r2SCAN predicts that tetragonal lanthanum technetium phosphide LaTc₂P₂ in I4/mmm has a degree of current spin polarization (negative when minority-spin dominated) of 0.0 %.
r2SCAN gives tetragonal FeIr₃ intermetallic in I4/mmm a degree of current spin polarization (negative when minority-spin dominated) of 19 %, a smallest unscreened plasma frequency for any polarisation direction of 4.50 eV, a ħω_p (largest principal component) of 5.75 eV, a ρ0λ of 9.4 10⁻¹⁶ Ω m², a ρλ along the best axis of 8.7 10⁻¹⁶ Ω m² and a ρ × λ (worst-case axis) of 11.2 10⁻¹⁶ Ω m².
r2SCAN gives V2RhAl2 in I4/mmm a degree of current spin polarization (negative when minority-spin dominated) of 0.0 %, a smallest unscreened plasma frequency for any polarisation direction of 2.59 eV, a ħω_p (largest principal component) of 4.48 eV, a ρ0λ of 13.6 10⁻¹⁶ Ω m², a bulk resistivity × electron MFP along the best axis of 10.8 10⁻¹⁶ Ω m² and a ρ × λ (worst-case axis) of 28.8 10⁻¹⁶ Ω m².
r2SCAN predicts that hexagonal Mn₂P has a degree of current spin polarization (negative when minority-spin dominated) of -1 %, a smallest unscreened plasma frequency for any polarisation direction of 2.44 eV, a ħω_p (largest principal component) of 2.69 eV, a ρ0λ of 21.7 10⁻¹⁶ Ω m², a ρλ along the best axis of 19.5 10⁻¹⁶ Ω m² and a ρ × λ (worst-case axis) of 23.0 10⁻¹⁶ Ω m².
r²SCAN+rVV10 gives CsPd4Bi5 in P-6m2 a degree of current spin polarization (negative when minority-spin dominated) of 0.0 %, an rms electron velocity at the Fermi level of 6.12 10⁵ m/s, a smallest unscreened plasma frequency for any polarisation direction of 1.37 eV, a ρ0λ of 22.3 10⁻¹⁶ Ω m², a ρλ along the best axis of 15.6 10⁻¹⁶ Ω m² and a ρ × λ (worst-case axis) of 149.7 10⁻¹⁶ Ω m².
r2SCAN predicts that orthorhombic scandium nickel silicide ScNiSi₃ in Cmmm has a degree of current spin polarization (negative when minority-spin dominated) of 0.0 %, a smallest unscreened plasma frequency for any polarisation direction of 2.58 eV, a ħω_p (largest principal component) of 4.86 eV, a ρ0λ of 19.4 10⁻¹⁶ Ω m², a ρλ along the best axis of 14.7 10⁻¹⁶ Ω m² and a ρ × λ (worst-case axis) of 47.6 10⁻¹⁶ Ω m².
r²SCAN+rVV10 predicts that hexagonal lithium zinc silicide Li₆ZnSi₃ in P6̄m2 has a degree of current spin polarization (negative when minority-spin dominated) of 0.0 %, an rms electron velocity at the Fermi level of 8.16 10⁵ m/s, a smallest unscreened plasma frequency for any polarisation direction of 1.01 eV, a ρ0λ of 36.7 10⁻¹⁶ Ω m², a ρλ along the best axis of 25.2 10⁻¹⁶ Ω m² and a ρ × λ (worst-case axis) of 408.0 10⁻¹⁶ Ω m².
r²SCAN+rVV10 gives trigonal calcium thallium nitride Ca₂Tl₉N in P3̄m1 a degree of current spin polarization (negative when minority-spin dominated) of 0.0 %, an rms electron velocity at the Fermi level of 6.81 10⁵ m/s, a smallest unscreened plasma frequency for any polarisation direction of 1.46 eV, a ρ0λ of 20.3 10⁻¹⁶ Ω m², a ρλ along the best axis of 14.4 10⁻¹⁶ Ω m² and a ρ × λ (worst-case axis) of 104.9 10⁻¹⁶ Ω m².
r²SCAN+rVV10 predicts that monoclinic HoCCl in C2/m has a degree of current spin polarization (negative when minority-spin dominated) of 0.0 %, an rms electron velocity at the Fermi level of 7.43 10⁵ m/s, a smallest unscreened plasma frequency for any polarisation direction of 0.41 eV, a ρ0λ of 23.6 10⁻¹⁶ Ω m², a ρλ along the best axis of 12.6 10⁻¹⁶ Ω m² and a ħω_p (largest principal component) of 5.70 eV.
r²SCAN+rVV10 gives orthorhombic Ca₃GeN in Pnma a degree of current spin polarization (negative when minority-spin dominated) of 0.0 %, an rms electron velocity at the Fermi level of 6.48 10⁵ m/s, a smallest unscreened plasma frequency for any polarisation direction of 0.30 eV, a ρ0λ of 51.1 10⁻¹⁶ Ω m², a ρλ along the best axis of 18.4 10⁻¹⁶ Ω m² and a ħω_p (max) of 5.09 eV.
r2SCAN gives orthorhombic potassium titanium bismuth telluride KTi₃Bi₃Te in Fmm2 a degree of current spin polarization (negative when minority-spin dominated) of 0.0 %, a smallest unscreened plasma frequency for any polarisation direction of 0.44 eV, a ħω_p (largest principal component) of 2.47 eV, a ρ0λ of 40.2 10⁻¹⁶ Ω m², a ρλ along the best axis of 27.2 10⁻¹⁶ Ω m² and a ρ × λ (worst-case axis) of 805.7 10⁻¹⁶ Ω m².
PBEsol predicts that monoclinic ruthenium rhodium germanide Ru₃Rh₃Ge₈ in C2 has a degree of current spin polarization (negative when minority-spin dominated) of 0.0 %.
r²SCAN+rVV10 gives orthorhombic yttrium telluride YTe₅ in Cmcm a degree of current spin polarization (negative when minority-spin dominated) of 0.0 %, an rms electron velocity at the Fermi level of 10.53 10⁵ m/s, a smallest unscreened plasma frequency for any polarisation direction of 0.33 eV, a ρ0λ of 18.3 10⁻¹⁶ Ω m², a ρλ along the best axis of 11.6 10⁻¹⁶ Ω m² and a ħω_p (largest principal component) of 7.15 eV.
PBEsol gives cubic zirconium boride ZrB₁₂ in Fm3̄m a degree of current spin polarization (negative when minority-spin dominated) of 0.0 %.
r2SCAN gives tetragonal LuSc₂Ru intermetallic in I4̄2m a degree of current spin polarization (negative when minority-spin dominated) of -10 %, a smallest unscreened plasma frequency for any polarisation direction of 1.48 eV, a ħω_p (largest principal component) of 1.90 eV, a ρ0λ of 35.2 10⁻¹⁶ Ω m², a ρλ along the best axis of 27.6 10⁻¹⁶ Ω m² and a ρ × λ (worst-case axis) of 40.9 10⁻¹⁶ Ω m².
r²SCAN+rVV10 predicts that hexagonal lanthanum bromide LaBr in P6₃/mmc has a degree of current spin polarization (negative when minority-spin dominated) of 0.0 %.